Computed values

Compound; Symmetry; System; Functional; Remark; Result
sapphire (aluminium oxide); -; zinc substitutional on aluminum adjacent to interstitial copper (Zn_{Al}–Cu_{i}), charge +1, spin 1/2, about C1 symmetry, nucleus: O with 4 Al at 1.91 to 2.10 Å and 1 Cu at 1.97 Å, 1.97 Å from the atom with the most spin; DD-PBE0 on HSE06 geometries; -; "Fermi contact hyperfine coupling a_iso of ¹⁷O -31.2 MHz; electron–nuclear dipolar coupling constant T for ¹⁷O (A∥ = A_iso + 2T) -12.0 MHz; quadrupolar coupling constant χ of oxygen-17 1.99 MHz; Voronoi spin population of the atom 0.060 electrons"
HfZrO4; Pc; Mn on Hf's site, polar orthorhombic phase, Hf and Zr in alternate (001) planes, charge +1, spin 2, about C1 symmetry, nucleus: O with 1 Mn at 1.90 Å, 1 Hf at 2.10 Å and 1 Zr at 2.26 Å, 1.9 Å from the atom with the most spin; HSE06; "a state with opposed spins is lower; the ground state is unsure"; "Fermi contact hyperfine coupling a_iso of ¹⁷O -6.06 MHz; electron–nuclear dipolar coupling constant T for ¹⁷O (A∥ = A_iso + 2T) -8.46 MHz; quadrupolar coupling constant χ of oxygen-17 -3.71 MHz; nuclear quadrupole coupling asymmetry η 0.31; Voronoi spin population of the atom 0.154 electrons; local s-channel spin population (PAW-sphere projection) 0.004 electrons"
zircon-type hafnium orthosilicate; -; antimony substitutional on hafnium (Sb_{Hf}), charge 0, spin 1/2, about D2d symmetry, nucleus: O with 1 Si at 1.63 Å, 1 Sb at 2.15 Å and 1 Hf at 2.23 Å, 2.15 Å from the atom with the most spin, mean of 4 alike; r2SCAN on HSE06 geometries; "this charge is never the stable one; in a test radical the isotropic part was over 25% off the all-electron value"; "Fermi contact hyperfine coupling a_iso of ¹⁷O -89.5 MHz; electron–nuclear dipolar coupling constant T for ¹⁷O (A∥ = A_iso + 2T) -13.7 MHz"
cubic Y2O3; Ia-3; Co on Y's site, charge +2, spin 3, on the Y site with 6 O at a mean 2.28 Å, about C1 symmetry, nucleus: O with 1 Co at 1.84 Å and 3 Y at 2.45 to 2.64 Å, 1.84 Å from the atom with the most spin; PBEsol on HSE06 geometries; a lower, rearranged state exists; "Fermi contact hyperfine coupling a_iso of ¹⁷O -10.7 MHz; electron–nuclear dipolar coupling constant T for ¹⁷O (A∥ = A_iso + 2T) 2.12 MHz; quadrupolar coupling constant χ of oxygen-17 -2.04 MHz; Voronoi spin population of the atom 0.546 electrons"
monoclinic hafnium dioxide; -; scandium substitutional on hafnium adjacent to a scandium substitutional on hafnium (Sc_{Hf}–Sc_{Hf}), charge -1, spin 1/2, about C1 symmetry, nucleus: O with 3 Hf at 2.04 to 2.18 Å, 2.71 Å from the atom with the most spin; DD-PBE0 on HSE06 geometries; this charge is never the stable one; "Fermi contact hyperfine coupling a_iso of ¹⁷O -10.4 MHz; electron–nuclear dipolar coupling constant T for ¹⁷O (A∥ = A_iso + 2T) -8.85 MHz; Voronoi spin population of the atom 0.050 electrons"
alpha-quartz SiO2; P3221; Bi on Si's site, charge 0, spin 1/2, about C1 symmetry, nucleus: O with 1 Si at 1.60 Å and 1 Bi at 2.02 Å, 3.15 Å from the atom with the most spin; PBEsol on HSE06 geometries; -; "Fermi contact hyperfine coupling a_iso of ¹⁷O -50.7 MHz; electron–nuclear dipolar coupling constant T for ¹⁷O (A∥ = A_iso + 2T) -11.4 MHz; quadrupolar coupling constant χ of oxygen-17 -5.83 MHz; Voronoi spin population of the atom 0.069 electrons"
rutile stannic oxide; -; mercury substitutional on tin (Hg_{Sn}), charge 0, spin 1, about D2h symmetry, nucleus: O with 3 Sn at 2.06 to 2.07 Å, 4.68 Å from the atom with the most spin, mean of 2 alike; r2SCAN on HSE06 geometries; in a test radical the isotropic part was over 25% off the all-electron value; "Fermi contact hyperfine coupling a_iso of ¹⁷O -6.04 MHz; electron–nuclear dipolar coupling constant T for ¹⁷O (A∥ = A_iso + 2T) -2.58 MHz"
monoclinic ZrO2; P21/c; Tc on Zr's site, charge +1, spin 1, about C1 symmetry, nucleus: O with 1 Tc at 2.05 Å and 3 Zr at 2.18 to 2.31 Å, 2.05 Å from the atom with the most spin; PBEsol on HSE06 geometries; -; "Fermi contact hyperfine coupling a_iso of ¹⁷O -1.02 MHz; electron–nuclear dipolar coupling constant T for ¹⁷O (A∥ = A_iso + 2T) -3.31 MHz; quadrupolar coupling constant χ of oxygen-17 -3.77 MHz; Voronoi spin population of the atom 0.056 electrons"
tetragonal strontium titanium oxide; I4/mcm; cobalt substitutional on titanium (Co_{Ti}), charge -1, spin 2, about C1 symmetry, nucleus: O with 1 Co at 1.85 Å, 1 Ti at 2.05 Å and 3 Sr at 2.64 to 2.78 Å, 1.85 Å from the atom with the most spin; DD-PBE0 on HSE06 geometries; "the ground state is unsure; some of the distortion may be the host's own"; "Fermi contact hyperfine coupling a_iso of ¹⁷O -18.2 MHz; electron–nuclear dipolar coupling constant T for ¹⁷O (A∥ = A_iso + 2T) -1.48 MHz; quadrupolar coupling constant χ of oxygen-17 -1.99 MHz; Voronoi spin population of the atom 0.290 electrons"
rocksalt magnesia; -; lithium substitutional on magnesium adjacent to a nitrogen substitutional on oxygen (Li_{Mg}–N_{O}), charge 0, spin 1, about C2v symmetry, nucleus: O with 6 Mg at 2.09 to 2.11 Å, 3.01 Å from the atom with the most spin, mean of 2 alike; PBEsol on HSE06 geometries; -; "Fermi contact hyperfine coupling a_iso of ¹⁷O 1.37 MHz; electron–nuclear dipolar coupling constant T for ¹⁷O (A∥ = A_iso + 2T) -0.12 MHz; quadrupolar coupling constant χ of oxygen-17 -0.35 MHz; Voronoi spin population of the atom -0.003 electrons"
tetragonal germanium oxide; -; copper substitutional on germanium (Cu_{Ge}), charge 0, spin 3/2, about Cs symmetry, nucleus: O with 2 Ge at 1.97 to 2.02 Å and 1 Cu at 1.98 Å, 1.98 Å from the atom with the most spin; DD-PBE0 on HSE06 geometries; -; "Fermi contact hyperfine coupling a_iso of ¹⁷O -33.1 MHz; electron–nuclear dipolar coupling constant T for ¹⁷O (A∥ = A_iso + 2T) -39.2 MHz; quadrupolar coupling constant χ of oxygen-17 -11.2 MHz; Voronoi spin population of the atom 0.918 electrons"
beta-gallia; -; calcium substitutional on gallium adjacent to interstitial lithium (Ca_{Ga}–Li_{i}), charge +1, spin 1/2, on the Ga site with 6 O at a mean 2.00 Å, about C1 symmetry, nucleus: O with 3 Ga at 1.86 to 1.95 Å, 2.77 Å from the atom with the most spin; PBEsol on HSE06 geometries; -; "Fermi contact hyperfine coupling a_iso of ¹⁷O -5.06 MHz; electron–nuclear dipolar coupling constant T for ¹⁷O (A∥ = A_iso + 2T) -10.8 MHz; quadrupolar coupling constant χ of oxygen-17 5.94 MHz; Voronoi spin population of the atom 0.067 electrons"
rutile (titania); -; nickel substitutional on titanium (Ni_{Ti}), charge -1, spin 1/2, about C2h symmetry, nucleus: O with 2 Ti at 1.87 Å and 1 Ni at 2.05 Å, 2.05 Å from the atom with the most spin, mean of 2 alike; HSE06; -; "Fermi contact hyperfine coupling a_iso of ¹⁷O -60.8 MHz; electron–nuclear dipolar coupling constant T for ¹⁷O (A∥ = A_iso + 2T) -7.55 MHz; quadrupolar coupling constant χ of oxygen-17 -2.25 MHz; nuclear quadrupole coupling asymmetry η 0.50; Voronoi spin population of the atom 0.047 electrons; local s-channel spin population (PAW-sphere projection) 0.007 electrons"
hexagonal lanthanum(III) oxide; P-3m1; germanium substitutional on lanthanum adjacent to a nitrogen substitutional on oxygen (Ge_{La}–N_{O}), charge +3, spin 1/2, on the O site with 4 La at a mean 2.39 Å, about C1 symmetry, nucleus: O with 5 La at 2.42 to 2.99 Å, 3.08 Å from the atom with the most spin; r2SCAN on HSE06 geometries; in a test radical the isotropic part was over 25% off the all-electron value; "Fermi contact hyperfine coupling a_iso of ¹⁷O -8.89 MHz; electron–nuclear dipolar coupling constant T for ¹⁷O (A∥ = A_iso + 2T) -6.07 MHz"